DFT results

Sc$_6$AsS$_5$ (No. 12) by GGA-PBEsol => formation enthalpy -1.93 eV per atom
Ni$_3$AgAl$_4$ (No. 229) by DFT-LDA => average volume per atom 12.4 Å^3/atom
TiAl3-type Pd$_3$In (No. 139), Pb incorporated on the In sublattice, 1/8 substitution by HSE => substitution energy 0.68 eV
Sc$_5$ZrIn$_4$(110) surface (No. 123), 4.6 Å thick by DFT-LDA (remark: doubtful: it includes the strain energy of another functional's geometry) => surface energy σ 1.33 J m-2
K$_4$AuBr$_2$Cl (No. 10) by PET-OMAD-S (machine-learned potential) => formation enthalpy -1.41 eV per atom
ordered Si$_{0.5}$Ge$_{0.5}$C$_2$N$_4$ (No. 215) by HSE (remark: doubtful: the cell and its end members may not have kept one structure) => mixing energy relative to SiC$_2$N$_4$ and GeC$_2$N$_4$ in the Pn$\bar{3}$m structure -0.102 meV per atom
Y3Te2Se (I4/mmm), (001) surface, 9.1 Å film by DFT-LDA (remark: doubtful) => workfunction 3.45 eV
ScNi$_3$Ga$_2$ (No. 194) by r²SCAN => a 4.048 Å, lattice parameter c 11.33 Å, volumetric mass density 7.447 g/cm3, average distance from each atom to its closest neighbor 2.465 Å, minimum interatomic distance 2.388 Å